At the LAK on r²SCAN geometries level, rutile GeO2 (P42/mnm) with a 6.25% Nb fraction on the Ge sublattice (2.2×10²¹ cm⁻³) (periodically repeated neutral dopants, lattice constants fixed at the undoped r2SCAN values, no SOC) (remark: not checked against measurements; other states lie between the host-like edges) shows a calculated lowest unoccupied minus highest occupied band energy in the doped supercell over the k-point set of 0.695 eV.
At the DFT (r2SCAN) level, an In atom (bonded to 5 O; 3.63 Å from the defect) at an O vacancy with one H 3.2 Å away (charge -1; as H on metal; the missing O was bonded to 4 Zn; the metals nearest to the vacant site are Zn at 1.5 Å, Zn at 1.6 Å, Zn at 2.0 Å, Zn at 2.7 Å and Zn at 3.2 Å) in indium zinc oxide (amorphous, 1 In per 3 Zn) (remark: such values missed their lab check, which had only other elements; a learned potential made the glass; it may ionize in a larger cell; metals trap two of the electrons, and in HSE06 such forms are almost never as stable as charge +1) shows a ¹¹⁵In NMR quadrupolar coupling parameter C_Q of -186 MHz and an asymmetry ηQ of the quadrupole coupling tensor of 0.89.
At the DFT (r2SCAN) level, zinc at an interstitial site (Zn_i) in Mo3Si (Pm-3n, no. 223) (remark: not checked against measurements) shows a dissolution energy of Zn, referenced to bulk Zn of 6.07 eV.
According to r²SCAN on r²SCAN+rVV10 geometries, the reaction Si-N + CH3OH → Si-OCH3 + H-N of one molecule with one Si-N bond in a-SiBCN containing 8 at.% H (Si28B24N54C8H10 cell) (one typical bond, r = 1.75 Å, θ(Si–N–Si) = 99°/125° to it, nearest neighbors of attacked Si: 4 N, of leaving N: 3 Si) (remark: not checked against measurements; the glass is a bond-switching model; this glass's gap and easiest reactions may be those of defects) has an encounter complex energy relative to the infinitely separated molecule and glass of -0.54 eV.
At the r²SCAN+rVV10 level, the band of the bend of OH bonded to Si (mixed with the Si-O stretch of OH bonded to Si; motion of the slab's own bonds; the higher in wavenumber of 2 such; 2 modes per cell) at the reacting site before the step Al-O-H* + HfCl4 → Al-O-HfCl3* + HCl (earlier: AlMe3 monomer binds at O-H and loses Me as CH4, then H2O replaces the grafted group's Me with OH, releasing CH4 (twice)) on Q³ α-cristobalite SiO2(101) surface (4.9 SiOH nm⁻²) (supercell cross-section 1.6 nm²) (remark: such values missed their lab check in r2SCAN+rVV10) shows a position of the band's lowest-lying mode in the harmonic approximation of 960 cm-1 and a harmonic vibrational frequency of the band's highest mode of 973 cm-1.
According to PBEsol on r²SCAN+rVV10 geometries, a freestanding (111)-oriented HfO2 thin film 6 cation layers thick, cut from the ferroelectric orthorhombic Pca2_1 phase (polar axis c, with 1 × (OH⁻ added on the positive face and H⁺ added on the negative face), doped with 1 Si for Hf per 45 Å² cell, dopants in the middle layers) (remark: not checked against measurements) has an energy of solution of silicon from α-cristobalite, releasing monoclinic HfO2 of 1.956 eV per Si.
At the r²SCAN+rVV10 level, atomic nitrogen on chlorine-terminated germanium (111) with one chlorine per top-layer germanium atom (θ = 0.80 nm⁻²) (remark: not checked against measurements; a bond of the surface opens) shows an adsorption energy, defined as E(adsorbate/surface) − E(surface) − E(free adsorbate) of -2.66 eV and an adsorption energy relative to ½ N2 of 2.13 eV.
According to collision-limit rate theory on PBE0-D3(BJ)//ωB97X-D3(BJ), gas-phase SnCl2 + (CH3)3CNH2 ⟶ Sn((CH3)3CNH)Cl + HCl (remark: the same calculation in ωB97M-V missed its lab check on rates; no saddle was found, and the real rate may be far lower) has a log10 k∞ at 100 °C (upper limit, k∞ in cm³ molecule⁻¹ s⁻¹) of -21.5, a log10 k∞ at 200 °C (upper limit, k∞ in cm³ molecule⁻¹ s⁻¹) of -19.3, a log10 k∞ at 300 °C (upper limit, k∞ in cm³ molecule⁻¹ s⁻¹) of -17.8 and a log10 k∞ at 400 °C (upper limit, k∞ in cm³ molecule⁻¹ s⁻¹) of -16.8.